Simulation summary

Compound  Symmetry  System  Functional  Result
MgLu2O4  I4/mmm  under an applied pressure of 1.5 GPa  MACE-MPA-0+D3(BJ) (machine-learned potential)  volume 11.1 Å³/atom
Nb2W2As3P5  Cm  -  PBEsol  theoretical band gap 0.00 eV
AlB2N2P  Cm  +1% (001) biaxial strain  PET-OMat-S+D3(BJ) (machine-learned potential)  volume 11.3 Å³/atom
Ba2PbSn3O9  P4/mmm  [100] axis strained by +3%, remaining dimensions unchanged  MACE-MPA-0 (machine-learned potential)  energy relative to the unstrained cell 8.872 meV/atom; uniaxial stress, positive in tension 6.217 GPa